r²SCAN+rVV10 on rev-vdW-DF2 geometries predicts that an ordered monolayer of the thiol C11H22S (R-SH → RS* + ½ H2, R = undec-10-enyl) on bare Al(111) surface (remark: this kind of calculation missed its lab check) has a surface coverage that minimizes the energy per molecule (out of 3.63, 4.15 and 4.84) of 3.63 molecules/nm².
rev-vdW-DF2 predicts that an ordered monolayer of the alcohol C8H18O (R-OH → RO* + ½ H2, R = octyl) on bare Ta(110) surface (remark: not checked against measurements; a small difference, which magnifies errors) has a reaction energy ΔEr per molecule inserted into the monolayer (from 3.72 to 4.35 molecules/nm², negative if downhill) of -2.7 eV and a reaction energy ΔEr per molecule inserted into the monolayer (from 4.35 to 5.21 molecules/nm², negative if downhill) of -2.0 eV.
LAK ΔSCF on r²SCAN geometries gives an O atom (neighbours Ga at 1.84 Å (which has 4 O), Zn at 2.01 Å (4 O), In at 2.11 Å (5 O); 3.6 Å from the defect) at an O vacancy holding one H (charge -1; as H on metal; the missing O was bonded to 4 Zn; nearest metals Zn at 1.8 Å, Zn at 1.9 Å, Zn at 2.1 Å, Zn at 2.1 Å and Ga at 3.5 Å) in amorphous In-Ga-Zn oxide (In:Ga:Zn = 5:1:6) (remark: not checked against measurements; a learned potential made the glass; it may ionize in a larger cell; metals trap two of the electrons, and in HSE06 such forms are almost never as stable as charge +1; without the cell's charged background, about 0.2 eV higher per unit of positive charge) an O 1s core-level shift (CLS) from the mean O binding energy in the pristine film of 0.25 eV.
harmonic transition-state theory on rev-vdW-DF2 gives the reaction Ti(CH3CH(CH3)O)4* + H* → Ti(CH3CH(CH3)O)3* + CH3CH(CH3)OH* on Si-terminated C54-TiSi2(111) (remark: this method missed its lab check on barriers; the saddle is only one stage's, and another may be higher; DFT didn't follow the whole path) a log10 of the forward rate coefficient in s⁻¹ per surface site at 200 °C, for unit coverages of the reactants of -5.4, a log10 of the forward rate coefficient in s⁻¹ per surface site at 300 °C, for unit coverages of the reactants of -2.2 and a log10 of the forward rate coefficient in s⁻¹ per surface site at 400 °C, for unit coverages of the reactants of 0.2.
DD-r²SCAN predicts that Pt on Zr's site in monoclinic ZrO2 (P21/c) (net spin 0 μB at charge -2 and 1 μB at charge -3) (remark: one charge is never the lowest (negative U); such values missed their lab check) has a vertical excitation energy from the defect level to the CBM, initial charge state -3 of 2.29 eV.
r2SCAN meta-GGA predicts that an O atom (bonded to 1 In, 2 Ga and 1 Zn; 3.06 Å from the defect) at interstitial H (charge -1; as H on metal; nearest metals Zn at 1.7 Å, Zn at 1.7 Å, Ga at 2.6 Å, Ga at 3.1 Å and In at 3.3 Å) in non-crystalline In–Ga–Zn oxide with [In]:[Ga]:[Zn] = 1:4:1 (remark: not checked against measurements; a learned potential made the glass; usually not the lowest form at this charge; without the cell's charged background, about 0.2 eV higher per unit of positive charge; with the core hole its sign may differ) has an initial-state chemical shift of the O 1s binding energy from its mean in the defect-free film of 0.37 eV and an initial-state O 1s core-level binding energy shift relative to the same atom in the defect-free structure of -0.10 eV.
rev-vdW-DF2 gives the band of the rock of GeH2 bonded to Ge (mixed with the wag of H bonded to Ge and Si; rock of GeH2 bonded to two Ge; one mode per cell) at the reacting site after the step Ge2H6(g) → Ge2H5* + H* (at the two atoms of one dimer (bare Ge and bare Ge)) on Si(001)-2×1 surface without adsorbates (simulation cell of 2.4 nm²) (remark: the product may have lower forms) a harmonic frequency ω of 412 cm⁻¹.
DFT-LDA predicts that SrZrO3 perovskite with 2 Er on Zr sites and 1 oxygen vacancy per 8 f.u. (configuration: lowest-energy found, stress: none, space group: Pm, axes: pseudocubic (a ≤ b ≤ c)) (remark: the same calculation in r2SCAN+rVV10 missed its lab check; the cell is polar, so this may be a frozen ferroelectric's response) has an a-axis soft-mode frequency of 61 cm⁻¹, a soft TO mode frequency for E ∥ b of 216 cm⁻¹, a frequency of the soft mode polarized along c of 66 cm⁻¹, a soft-mode fraction of the ionic dielectric constant along a of 0.15, a proportion of the ionic dielectric response along b arising from the soft phonon of 0.20 and a ratio of the soft-mode dielectric strength to the ionic permittivity along c of 0.11.
transition-state theory on r²SCAN+rVV10 gives the reaction Si-O + H2S → Si-SH + H-O of one molecule with one Si-O bond in silicon oxycarbide (amorphous, 9 at% C, 0 at% H, model formula Si42C10O64) (single site chosen for a low-energy TS and product: bond length 1.67 Å, Si under attack bound to 4 O, departing O bound to 2 Si with a bond angle of 133°) (remark: not checked against measurements; the glass is a bond-switching model; no tunnelling or back reaction) a log10 prefactor (s⁻¹, incl. ZPE term, 25 °C) of 12.1, a log₁₀ k (k in s⁻¹, from the reactant complex, 400 °C) of 3.9, a log10 of the reaction rate per bond in s⁻¹ at 400 °C, in equilibrium with the gas at 1 bar of 0.9, a log10 prefactor (s⁻¹, incl. ZPE term, 400 °C) of 11.5, a log₁₀ k (k in s⁻¹, from the reactant complex, 900 °C) of 7.0 and a log10 of the reaction rate per bond in s⁻¹ at 900 °C, in equilibrium with the gas at 1 bar of 3.0.
r²SCAN-D4/SMD//B3LYP-D4 with no outer waters predicts that the reduction half-reaction [TiF3(OH)(H2O)2] + H⁺ + e⁻ ⇌ [TiF3(H2O)3] in aqueous solution (remark: the same calculation in ωB97M-V/SMD missed its lab check; the method's mean absolute error on like measurements is 0.26 V) has a standard redox potential (vs. SHE) of -0.80 V.
PBEsol ΔSCF on r²SCAN+rVV10 geometries predicts that a C atom (bonded to 3 H and Si) of intact adsorbed SiMeCl3 on clean Mo(110) surface (adsorbate coverage of 0.89 per nm²) (remark: its lab check passed, but had no case like this; at best metastable, as a reacted form is lower) has a binding energy of the C 1s photoemission line (zero at the Fermi level, calibrated using one measured line) of 284.92 eV.
r2SCAN meta-GGA gives Al-site Zr at the symmetric tilt grain boundary with (101) boundary plane and [010] tilt axis in θ-CuAl2 (0.92 nm² per solute atom) (remark: not checked against measurements; a lower structure of the clean boundary exists) a Δ(2γ_int) per solute atom in the Rice-Wang model, solute at its most stable site on either fracture surface (negative = embrittling) of 0.19 eV, a change in work of separation per area, solute in the most favourable surface site on either side of the fracture of 0.03 J/m^2 and a free surface segregation energy E_seg (bulk CuAl2 substitutional reference, solute in its lowest-energy site on either fracture surface, exothermic negative) of -0.04 eV.
PBEsol ΔSCF on r²SCAN geometries gives interstitial H next to interstitial H in zinc-blende AlAs (F-43m) (charge 0, atom: As with 4 Al at 2.46 to 2.49 Å, 2.5 Å from the defect) (remark: such values missed their lab check; one k-point can split like atoms by about 0.3 eV) an As 3d core-level shift (CLS) referenced to the ideal bulk crystal of 0.01 eV.
r²SCAN on r²SCAN+rVV10 geometries predicts that intact adsorbed HfCl4 on bare 4H-SiC(11-20) (coverage 0.93 per nm²) has a vacuum level with the adsorbate relative to that of the adsorbate-free surface of -0.12 eV.
r2SCAN meta-GGA predicts that an O atom (bonded to 1 In and 2 Ga; 3.25 Å from the defect) at an O vacancy (charge 0; the missing O was bonded to 1 In, 1 Ga and 2 Zn; nearest metals Zn at 1.6 Å, Zn at 1.7 Å, In at 2.2 Å, Ga at 2.4 Å and Zn at 2.8 Å) in non-crystalline In–Ga–Zn oxide with [In]:[Ga]:[Zn] = 1:3:6 (remark: such values missed their lab check; a learned potential made the glass) has a nuclear quadrupole coupling constant C_Q of ¹⁷O of 4.99 MHz and an electric-field-gradient (EFG) asymmetry η of 0.42.
HSE06 at r²SCAN's lattice gives the C_O-N_O associate in polar orthorhombic HfO2 (Pca21, #29) (q = +1, 4-coordinate O site, point group C1) a length of the defect's C-N bond of 1.318 Å.
HSE06 on r²SCAN geometries predicts that a Ga atom (bonded to 4 O; 3.04 Å from the defect) at interstitial H (charge +1; as a hydroxyl; nearest metals Zn at 2.3 Å, Zn at 2.5 Å, Ga at 2.6 Å, Zn at 2.8 Å and Zn at 2.9 Å) in amorphous Ga-Zn oxide (Ga:Zn = 1:2) (remark: such values missed their lab check; a learned potential made the glass) has a ⁷¹Ga QCC (C_Q) of -12.4 MHz.
HSE06-D3(BJ)//r²SCAN+rVV10 with a ωB97M-V cluster correction predicts that the etch step (*N)2(*NH)Si(SH) + HCl(g) → (*N)2(*NH)SiCl + H2S(g) (HCl replacing SH) on β-Si3N4(0001) with 6.0 NH2 and 6.0 NH per nm² (1.50 nm² cell) (remark: not checked against measurements; a proton is already shared or passed in the adsorbed state) has a reactant adsorption energy (negative if bound) of -0.88 eV.
GGA-PBEsol gives polar orthorhombic (Pca21) HfO2 with Ti on 6.25% of the cation sites (film orientation (001), biaxial strain 0%, one Hf30Ti2O64 SQS, switching path: uniform, polar ↔ spacer layer swap) (remark: not checked against measurements) a polarization reversal barrier of 40.3 meV per formula unit, a total energy change on polarization reversal with the dopant configuration frozen of 0.0 meV per formula unit and a c-axis spontaneous polarization, half the polarization change on switching of 54.4 μC cm⁻².
HSE06 hybrid DFT predicts that Te on Se's site in free-standing monolayer WSSe (Janus 2H) (remark: not checked against measurements) has a neutral defect formation energy (solid tellurium and solid selenium references) of 0.96 eV.
r²SCAN ΔSCF on HSE06 geometries gives an O atom (bonded to 4 Hf at 2.11 to 2.35 Å; 2.1 Å from the defect's centre; 1.6 Å into the amorphous HfO2 from the SiO2/HfO2 interface nearest the channel's upper face) at an O vacancy (charge 0; 3.5 Å into the amorphous HfO2 from the SiO2/HfO2 interface nearest the channel's upper face) in a stack of HfO2/SiO2 bilayer on (110) silicon (remark: atoms' shifts narrowly missed their lab check; one small model of the interface) an O 1s core-level shift relative to the same atom in the defect-free structure of 0.09 eV.
rev-vdW-DF2//r²SCAN+rVV10 gives the reaction Hf(OH)3* + F* → Hf vacancy + HfF(OH)3(g) at a top Hf atom (originally bonded to 6 F; already out on the surface, 6.3 Å from its lattice site) on fluorinated m-HfO2(-111), F areal density 18.3 × 10¹⁴ cm⁻² (restructured surface, 1.31 nm² supercell) (remark: not checked against measurements; includes a rearrangement of the surface; the surface has many rebuilt forms, and lower ones may exist; the surface is metastable, as it has a lower form) a desorption energy (E_des) of the etch product of 2.95 eV.
r2SCAN meta-GGA predicts that an In atom (bonded to 7 O; to 6 O without the defect; 2.60 Å from the defect) at interstitial H (charge -1; as a hydroxyl; nearest metals In at 2.6 Å, In at 2.7 Å, In at 2.8 Å, In at 2.8 Å and In at 2.9 Å) in amorphous In2O3 (remark: not checked against measurements; a learned potential made the glass; metals trap two of the electrons, and in HSE06 such forms are almost never as stable as charge +1; includes a lasting rearrangement of the glass; without the cell's charged background, about 0.2 eV higher per unit of positive charge; with the core hole its sign may differ) has an initial-state chemical shift of the In 1s binding energy from its mean in the defect-free film of -0.01 eV and an initial-state In 1s core-level binding energy shift relative to the same atom in the defect-free structure of 0.06 eV.
ωB97M-V/SMD//B3LYP-D4 with 12 explicit outer waters gives [Y(C6H6O7)(H2O)5]⁺ in aqueous solution (square antiprismatic, singlet, ligand bound by 1 alcohol OH and 2 carboxyl O, protonated at carboxyl O and coordinated alcohol O; ligand, in any protonation state: citrate) a summed IAO partial charge of the outer waters of 0.47 e.